Simulation summary

K3Np2O7 (C2) by DFT (r2SCAN) => cohesive energy per atom 5.41 eV per atom, density 5.81 g/cm^3
triclinic CsNpCl₆ (No. 2) by r2SCAN+rVV10 => cohesive energy per atom 3.76 eV per atom, density 4.00 g/cm^3
monoclinic La₄C₂S (No. 12) by r2SCAN+rVV10 => cohesive energy per atom 5.92 eV per atom, Fermi-level density of states 0.36 per eV per atom, Sommerfeld parameter γ from the bare DOS at EF 5.95 mJ/(mol K²), density 5.68 g/cm^3
tetragonal SrLaZn (No. 107) by DFT (r2SCAN) => cohesive energy per atom 2.55 eV per atom, Fermi-level density of states 0.73 per eV per atom, Sommerfeld parameter γ from the bare DOS at EF 5.13 mJ/(mol K²), density 4.71 g/cm^3